First-principles data

GGA-PBEsol run on Ta2O5 (Cmmm), (010) surface, 19.5 Å film finished: electron affinity = 4.79 eV [experimental value: Ta2O5 (phase not stated): electron affinity 3.2 eV]